Computed values

ωB97M(2)//PBE0-D3(BJ) run on gas-phase reaction MoCl5I → MoCl5 + I finished: bond dissociation enthalpy at 298 K = 8.7 kJ/mol
r²SCAN+rVV10 run on clean CoSi2(111) surface with Si–Co–Si trilayer termination, C atom (bonded to 3 H and Si; one of 3 alike) of intact adsorbed SiMe3(OMe), adsorbed at an areal density of 0.91/nm² finished: length of the C–H bond = 1.09 Å, length of the C–Si bond = 1.85 Å, height z (z = 0 at the top heavy atom of the adsorbate-free surface) = 3.3 Å
r²SCAN+rVV10 run on wurtzite-phase Al0.67Sc0.33N (0001) layer between two grounded Ti-terminated TiC (111) contacts, 8 cation layers thick, ordered alloy with zigzag minority-cation chains, rock-salt TiC strained to match the film, abrupt single-domain model, interface with the polarization pointing away from it (remark: not checked against measurements; the electrode is strained by up to 7.1%) finished: number of contacts per unit area between film Al and electrode Ti atoms = 21.7 per nm², min. contact length (film Al to electrode Ti) = 3.19 Å, average Al–Ti contact length (Al in the film, Ti in the electrode) = 3.19 Å
r²SCAN run on amorphous mixed oxide of indium, gallium and zinc in the atomic proportions 4:2:3, O atom (bonded to 3 In and 1 Zn; 2.91 Å from the defect) at interstitial H (charge +1; as a hydroxyl; nearest metals Zn at 2.4 Å, Zn at 2.5 Å, Ga at 2.6 Å, In at 2.7 Å and In at 2.8 Å) (remark: not checked against measurements; a learned potential made the glass; without the cell's charged background, about 0.2 eV higher per unit of positive charge; with the core hole its sign may differ) finished: initial-state ΔBE(O 1s) vs. the O mean in the defect-free film = -0.08 eV, defect-induced initial-state shift in the O 1s binding energy of the same atom = 0.13 eV
r²SCAN run on hexagonal SiC (P6_3mc), N_C at the Si-core 90° Shockley partial in the basal plane, 4H polytype, Burgers vector 1/3⟨1-100⟩, line along ⟨11-20⟩, glide plane (0001), core structure: glide set, with the double-period reconstruction, one defect per 12.3 Å of line (remark: this method missed its lab check in Si) finished: defect–dislocation binding energy at E_F = E_V + 0.48 eV, positive for attraction = 0.36 eV, defect–dislocation binding energy at E_F = E_V + 2.4 eV, positive for attraction = 0.36 eV
HSE06 run on diamond cubic Si (Fd-3m), interstitial N next to interstitial O, charge 0, spin 1/2, about Cs symmetry, nucleus: Si with 4 Si at 2.37 to 2.43 Å, 3.3 Å from the atom with the most spin (remark: this charge is never the stable one) finished: net unpaired spin inside the atomic Voronoi polyhedron = 0.043 electrons, s-projected spin magnetization within the atom's PAW sphere = 0.006 electrons, net p-electron spin within the atom's projector augmented-wave sphere = -0.004 electrons, d-projected spin magnetization within the atom's PAW sphere = 0.007 electrons
ωB97M-V without VV10//ωB97X-D3(BJ) run on gaseous HfCp2F2, name: bis(cyclopentadienyl)difluorohafnium (remark: not checked against measurements) finished: orientationally averaged static electronic polarizability = 20.1 Å³
PBE0-D3(BJ) run on gas-phase reaction Zn(CF3)Cl → Zn(CF3) + Cl finished: bond dissociation enthalpy at 298 K = 431.3 kJ/mol, entropy of reaction, ΔS_rxn (T = 298 K, P = 1 bar) = 137 J/(mol K)
ωB97M-V/SMD//B3LYP-D4 run on aqueous oxidation of the Si-H bond of Si(OH)-H on an edge of a ten-atom cage cut from silicon and capped with H, as on a (100) face (a cluster model of silicon) by peracetic acid, with 3 extra water molecules treated explicitly, 1 mol L⁻¹ etchant, oxidation via a multistep mechanism (remark: this method missed its lab check) finished: in vacuo electronic energy contribution to the free energy of activation at 25 °C = 43.6 kJ/mol, implicit solvation contribution to the free energy barrier at 25 °C = -7.2 kJ/mol, vibrational zero-point term in the activation Gibbs energy at T = 25 °C = 1.3 kJ/mol, thermal enthalpy part of the Gibbs energy barrier at 25 °C = 0.1 kJ/mol, entropy term (-TΔS) of the free energy barrier at 25 °C = 58.4 kJ/mol
RPBE-D3//r²SCAN+rVV10 run on adsorbed C2H6 on clean anatase-TiO2(101), molecular adsorption, coverage 0.86 nm⁻² finished: adsorption energy (negative if bound) = -0.35 eV
r²SCAN run on a-InGaZnO4 cooled at a rate of 3 × 10¹² K/s, O atom (bonded to 1 In, 1 Ga and 2 Zn at 1.90 to 2.15 Å), defect-free, melt-quenched sample 8 (remark: such values missed their lab check; a learned potential made the glass) finished: ¹⁷O quadrupolar coupling constant C_Q = 3.02 MHz, EFG asymmetry parameter η = 0.47
LDA run on layered hexagonal (held flat) GaN with compensating vacancies on 4.17% of the cation sites and compensating vacancies on 4.17% of the N sites, Ga46N46 supercell, cell shape and volume relaxed to zero stress (remark: not checked against measurements) finished: E − E_wz = 365.3 meV per formula unit
r²SCAN+rVV10 run on α-cristobalite SiO2(101) slab bearing 4.9 single silanols (≡Si-OH) per square nanometer of surface, band of the O-H stretch of hydrogen-bonded OH bonded to Mo (one mode per cell) at the reacting site after the step O-MoCl4* + H2O → O-MoCl3(OH)* + HCl (earlier: MoCl5 binds at O-H and loses Cl as HCl), 1.6 nm² per periodic cell (remark: such values missed their lab check in r2SCAN+rVV10; the product may have lower forms) finished: harmonic frequency = 3055 cm⁻¹, ω_harm (D in place of H) = 2229 cm⁻¹
r²SCAN run on amorphous mixed oxide of indium, gallium and zinc in the atomic proportions 2:1:2, Ga atom (bonded to 4 O; 3.36 Å from the defect) at interstitial H (charge -1; as H on metal; nearest metals Zn at 1.5 Å, Zn at 1.9 Å, Zn at 2.3 Å, In at 2.7 Å and Zn at 3.3 Å) (remark: such values missed their lab check; a learned potential made the glass; usually not the lowest form at this charge; includes a lasting rearrangement of the glass; the sign means little, as η is near 1) finished: ⁷¹Ga QCC (C_Q) = -8.6 MHz, EFG asymmetry parameter η = 0.92
rev-vdW-DF2 run on the reaction CH3CCH3* → CH3CCH2* + H* on Si-terminated C49-TiSi2(021) (axes a < c < b) (remark: not checked against measurements) finished: reaction energy relative to isolated adsorbed species, without coadsorbate interactions = -0.29 eV
r²SCAN run on O vacancy with 2 added H near the a-SiO2/a-InGaZnO4 interface (model 2), at a depth of 0.5 Å in amorphous SiO2 from interface 2 (remark: one site in one model; includes a wider rearrangement of the stack; the passivant doesn't stay bonded at the defect; binding against interstitial H probably comes from the glass's unlike sites, not an attraction; not checked against measurements) finished: binding energy (positive if bound) relative to 2 separate atoms of interstitial H 5.0 Å into the amorphous SiO2, Fermi level at mid-gap of amorphous InGaZnO4 = 0.80 eV
HSE06 ΔSCF on r²SCAN geometries run on indium gallium oxide (amorphous, 3 In per 1 Ga), In atom (with a share of the trapped electrons; neighbours O at 2.07, 2.14 and 2.15 Å; nearest metal In at 2.87 Å; 1.81 Å from the defect) at an O vacancy (charge 0; the missing O was bonded to 4 In; nearest metals In at 1.8 Å, In at 2.2 Å, In at 2.3 Å, In at 2.4 Å and Ga at 3.6 Å) (remark: not checked against measurements; a learned potential made the glass) finished: In 3d core-level shift (CLS) from the mean In binding energy in the pristine film = -0.34 eV
LAK + defect scattering theory run on orthorhombic NiSi (Pnma), boron at the silicon position (remark: not checked against measurements) finished: isotropic average of the dilute-limit defect resistivity per at.% = 3.20 μΩ cm per at.%
r²SCAN run on rhombohedral Bi (R-3m), decohesion between adjacent (0001) planes, A7-type, interlayer spacing of 2.53 Å at the cleavage plane finished: unrelaxed E_sep (opening δ = 1.05 Å) = 0.151 J m-2, unrelaxed E_sep (opening δ = 1.4 Å) = 0.202 J m-2, unrelaxed E_sep (opening δ = 1.9 Å) = 0.257 J m-2, unrelaxed E_sep (opening δ = 2.6 Å) = 0.302 J m-2, unrelaxed E_sep (opening δ = 3.6 Å) = 0.325 J m-2, unrelaxed cleavage energy at full separation = 0.333 J m-2
ωB97M-V with measured sublimation enthalpies run on reaction MoOCl3(g) + NH3(g) → Mo(s) + 1/2 N2(g) + 1/2 O2(g) + 3 HCl(g) (remark: this method missed its lab check) finished: reaction enthalpy ΔH at T = 298 K = 2.14 eV
PBE0-D3(BJ)//ωB97X-D3(BJ) run on the gas-phase dissociative ionization e⁻ + SiFClI → SiFCl + I⁺ + 2 e⁻ (remark: not checked against measurements) finished: thermodynamic threshold (T = 0 K) = 11.88 eV
r²SCAN-D4/SMD//B3LYP-D4 run on hydrolytic cleavage of the boron–nitrogen bond of the SiBN model compound B(OH)2-NHSiH3 facilitated by aqueous H3PO4, plus 3 explicit H2O, etchant conc. 1 M, proceeding associatively (remark: this method missed its lab check) finished: free energy of activation ΔG_act (25 °C, max. rise from reactants or any prior minimum) = 58.4 kJ/mol, log10 of the Eyring rate constant per bond (s⁻¹) at 25 °C and 1 M etchant = 2.6
PBE0-D3(BJ) run on gas-phase reaction WHF3 → WF2 + HF (remark: not checked against measurements) finished: ΔH‡ (298 K), one step = 274.8 kJ/mol, one-step activation entropy at 298 K and 1 bar = 3 J/(mol K)
HSE06//r²SCAN+rVV10 run on fluorinated MgO(111), with 13.1 bridging F per nm², 0.92 nm² slab cell finished: valence band maximum of the slab's upper half relative to vacuum = -8.96 eV, lowest unoccupied state in the upper half of the slab, referenced to the vacuum level = -1.81 eV
HSE06 run on Hf atom adsorbed on the surface of a freestanding 1T-PtSe2 monolayer (remark: an unsure charge correction; such values missed their lab check) finished: transition level ε(+2/+1) measured from the VBM = -0.41 eV, transition level ε(+2/+1) measured down from the CBM = 2.39 eV, charge-state transition energy E(+2/+1) on the absolute vacuum scale = -6.55 eV
r²SCAN+rVV10 run on orthorhombic Pca2_1 HfO2:Si with Si on 6.25% of cation sites and the dopants put into adjacent cation planes in turn, the planes normal to the polar phase's c axis, Hf30Si2O64 supercell, cell shape and volume relaxed to zero stress finished: effective coordination number of Si = 5.0, mean Si bond length = 1.739 Å, effective coordination number of Hf = 6.5, mean Hf bond length = 2.120 Å, effective coordination number of O = 3.1, mean O bond length = 2.076 Å
ωB97M-V//ωB97X-D3(BJ) run on gas-phase dissociation Rh(acac)(C4H6)⁺ → Rh(C4H6)⁺ + acac, acac: acetylacetonato, ligand: butadiene (remark: not checked against measurements) finished: fragmentation energy at 0 K = 3.28 eV
ωB97M-V//ωB97X-D3(BJ) run on the gas-phase dissociation Ta(CF3)Cl4 → Ta(CF3)Cl3 + Cl (remark: not checked against measurements) finished: BDE at 0 K = 3.64 eV
one-shot HSE06 on r²SCAN+rVV10 orbitals and geometries run on free-standing ZrO2 slab (parent phase: polar orthorhombic Pca21, orientation: (001), cation layers: 6), polar axis c, 1×2 cell, with 2 × (OH⁻ added on the positive face and H⁺ added on the negative face), doped with 2 N for O and 1 O vacancy per 53 Å² cell, dopants in the outermost cation layer at the polarization's positive face (remark: not checked against measurements; includes a lasting rearrangement of the host; sensitive to the arrangement of H; the k-mesh can miss a band edge) finished: ionization energy (IE) of the surface toward which the polarization points = 7.49 eV, ionization energy of the negative polar surface = 5.98 eV, electron affinity (positive polarization face) = 2.85 eV, electron affinity χ of the negatively poled surface = 1.33 eV, calculated band gap E_g (counting any surface states) = 4.65 eV
RPBE//rev-vdW-DF2 run on the reaction CNH* → CN* + H* on Si-terminated TaSi2(10-12) (remark: not checked against measurements; the surface itself rearranges) finished: reaction energy relative to isolated adsorbed species, without coadsorbate interactions = 0.32 eV
CCSD(T)//PBE0-D3(BJ) run on gas-phase reaction Y(NH2)3 → Y(NH2)2 + NH2 (remark: not checked against measurements) finished: bond dissociation enthalpy at 298 K = 405.6 kJ/mol
transition-state theory on r²SCAN+rVV10 with PBEsol's prefactor run on adsorbed Rh monomer at a type-B step (triangular microfacet) on Ru(0001) (remark: this method missed its lab check on barriers; the slab's magnetism may be an artefact) finished: ledge-diffusion hop rate per path along the step bottom at 25 °C = 640 s⁻¹, ledge-diffusion hop rate per path along the step bottom at 100 °C = 47000 s⁻¹, ledge-diffusion hop rate per path along the step bottom at 250 °C = 6.4e+06 s⁻¹, ledge-diffusion hop rate per path along the step bottom at 400 °C = 9.6e+07 s⁻¹